Calculated properties

With HSE06 (partly with r2SCAN force constants) + T-matrix and Boltzmann transport, we obtain for As on N's site in wurtzite GaN (space group P63mc) (neutral, 1e20 defects/cm³) (remark: the same calculation in r2SCAN missed its lab check) an in-plane (⊥ c) lattice thermal conductivity at room temperature of 127 W/mK and a κ_L ∥ c at room temperature of 126 W/mK.